Simulation summary

With r²SCAN+rVV10, we obtain for Zn$_{2}$HfSe$_{4}$ (space group No. 82) a shear modulus of elasticity of 17 GPa and a modulus of elasticity in tension of 44 GPa.
Calculations on Cs$_{3}$AsTe$_{3}$ (space group No. 15) with r²SCAN+rVV10 yield a shear modulus of elasticity of 7 GPa and a modulus of elasticity in tension of 18 GPa.
With r²SCAN, we obtain for YCuSnSe$_{3}$ (space group No. 160) a shear modulus of elasticity of 24 GPa and a modulus of elasticity in tension of 65 GPa.
Calculations on TiNb$_{3}$O$_{6}$ (space group No. 148) with r²SCAN+U yield a shear modulus of elasticity of 79 GPa and a modulus of elasticity in tension of 204 GPa.
Calculations on triclinic FeMoO₄ (space group P1̄) with r²SCAN+U yield a shear modulus of elasticity of 57 GPa and a modulus of elasticity in tension of 149 GPa.
Calculations on NaSb$_{3}$Te$_{2}$ (space group No. 164) with r²SCAN yield a shear modulus of elasticity of 24 GPa and a modulus of elasticity in tension of 59 GPa.
Calculations on ScAl18N17 (space group P3m1) with r²SCAN yield a shear modulus of elasticity of 110 GPa and a modulus of elasticity in tension of 275 GPa.
Calculations on MnFeNi$_{6}$ (space group No. 225) with r²SCAN yield a shear modulus of elasticity of 106 GPa and a modulus of elasticity in tension of 271 GPa.
With r²SCAN, we obtain for HfTa$_{2}$C$_{3}$ (space group No. 71) a shear modulus of elasticity of 225 GPa and a modulus of elasticity in tension of 542 GPa.
Calculations on In$_{4}$TeSe$_{2}$ (space group No. 58) with r²SCAN+rVV10 yield a shear modulus of elasticity of 16 GPa and a modulus of elasticity in tension of 40 GPa.
With r²SCAN, we obtain for CaN$_{4}$ (space group No. 62) a shear modulus of elasticity of 31 GPa and a modulus of elasticity in tension of 79 GPa.
With r²SCAN, we obtain for Sc5Zr2AlC6O2 (space group I4/mmm) a shear modulus of elasticity of 128 GPa and a modulus of elasticity in tension of 314 GPa.
With r²SCAN+U, we obtain for Cu$_{2}$TiTa$_{3}$O$_{11}$ (space group No. 9) a shear modulus of elasticity of 71 GPa and a modulus of elasticity in tension of 190 GPa.
Calculations on NiCd (space group No. 123) with r²SCAN yield a shear modulus of elasticity of 49 GPa and a modulus of elasticity in tension of 130 GPa.
With r²SCAN, we obtain for Li3W2N4 (space group P-6m2) a shear modulus of elasticity of 109 GPa and a modulus of elasticity in tension of 266 GPa.
Calculations on ordered AlAs$_{0.2}$P$_{0.8}$ (space group No. 36) with r²SCAN+rVV10 yield a shear modulus of elasticity of 48 GPa and a modulus of elasticity in tension of 122 GPa.
Calculations on Ca3Cu2Zn2Sb4 (space group P-3m1) with r²SCAN yield a shear modulus of elasticity of 28 GPa and a modulus of elasticity in tension of 71 GPa.
With r²SCAN+rVV10, we obtain for Cd$_{3}$SiAs$_{3}$ (space group No. 13) a shear modulus of elasticity of 12 GPa and a modulus of elasticity in tension of 35 GPa.
Calculations on Ca$_{3}$Ga$_{2}$Si$_{3}$O$_{12}$ garnet with r²SCAN yield a shear modulus of elasticity of 94 GPa and a modulus of elasticity in tension of 236 GPa.
With r²SCAN+rVV10, we obtain for CdI2-type magnesium iodide a shear modulus of elasticity of 11 GPa and a modulus of elasticity in tension of 27 GPa.
Calculations on LiLuF$_{4}$ (LuLF) (space group No. 88) with r²SCAN yield a shear modulus of elasticity of 36 GPa and a modulus of elasticity in tension of 95 GPa.
Calculations on K$_{4}$(O$_{2}$)F$_{2}$ (space group No. 12) with r²SCAN+rVV10 yield a shear modulus of elasticity of 17 GPa and a modulus of elasticity in tension of 44 GPa.
With r²SCAN, we obtain for ScOF (space group R-3m) a shear modulus of elasticity of 69 GPa and a modulus of elasticity in tension of 183 GPa.
Calculations on hexagonal potassium hexafluoromanganate with r²SCAN+U yield a shear modulus of elasticity of 15 GPa and a modulus of elasticity in tension of 39 GPa.
With r²SCAN+rVV10, we obtain for K$_{2}$SnP$_{2}$ (space group No. 72) a shear modulus of elasticity of 9.5 GPa and a modulus of elasticity in tension of 25.4 GPa.
Calculations on Pt2Ga2Al (space group P-3m1) with r²SCAN yield a shear modulus of elasticity of 60 GPa and a modulus of elasticity in tension of 160 GPa.
With r²SCAN, we obtain for KNaLiAs (space group No. 164) a shear modulus of elasticity of 14 GPa and a modulus of elasticity in tension of 34 GPa.
Calculations on scheelite-type hafnium germanate with r²SCAN yield a shear modulus of elasticity of 104 GPa and a modulus of elasticity in tension of 272 GPa.
Calculations on TiRhBi (space group No. 216) with r²SCAN yield a shear modulus of elasticity of 46 GPa and a modulus of elasticity in tension of 124 GPa.
With r²SCAN, we obtain for Co$_{6}$Al$_{5}$Ge (space group No. 65) a shear modulus of elasticity of 121 GPa and a modulus of elasticity in tension of 299 GPa.
With r²SCAN, we obtain for auricupride (Cu$_{3}$Au) a shear modulus of elasticity of 53 GPa and a modulus of elasticity in tension of 142 GPa. As measured, Cu3Au (fcc, Fm-3m) has a Young's modulus of 114.74 GPa (polycrystal).
With r²SCAN+rVV10, we obtain for Sc$_{6}$OsTe$_{2}$ (space group No. 189) a shear modulus of elasticity of 22 GPa and a modulus of elasticity in tension of 61 GPa.